Q: What does r2SCAN give for Mg5NiRh5P (P1) (distant pair)?
A: The minimum Ni–Ni separation is 4.021 Å.

Q: What does HSE06 give for Ca4Al5NiO13 (P-42c) (mid pair)?
A: The minimum Ni–Ni separation is 4.406 Å.

Q: What does r2SCAN give for Fe8NiGa3 (P1) (pair in the close arrangement)?
A: The minimum Ni–Ni separation is 2.737 Å.

Task: estimate the r2SCAN result for Ta8NiB6 (C2/m) (distant pair).
Answer: minimum Ni–Ni separation 4.110 Å

Q: What does r2SCAN give for Co8Ga7Ni (Fd-3m) (far pair)?
A: The minimum Ni–Ni separation is 4.919 Å.